DFT results

AFQMC predicts that AgAsLi2S4 (space group I-42m) has an atomisation energy per atom of 3.371 eV atom⁻¹.

PBEsol predicts that ordered GaP0.8Sb0.2 (space group I-4) has a theoretical minimum direct energy gap of 1.338 eV.